Computed values

nickelskutterudite (NiAs3) (Im-3) by SevenNet-l3i5 (machine-learned potential) → shear modulus (Hill average) 34.31 GPa, Young's modulus (Hill average) 92.08 GPa, elastic constant C11 164.1 GPa, elastic constant C12 63.69 GPa, elastic constant C44 26.48 GPa, Poisson's ratio (Hill average) 0.342
cubic perovskite strontium hafnium oxide by WC → shear modulus (Hill average) 102.8 GPa, Young's modulus (Hill average) 257.1 GPa, elastic constant C11 367.2 GPa, elastic constant C12 74.52 GPa, elastic constant C44 80.87 GPa [measured: SrHfO3 (orthorhombic perovskite, Pnma): shear modulus 87.9 GPa (ceramic, 298 K, 91% dense, ultrasonic pulse-echo); SrHfO3 (perovskite, Pnma): Young's modulus 220 GPa (polycrystal, 91% dense)]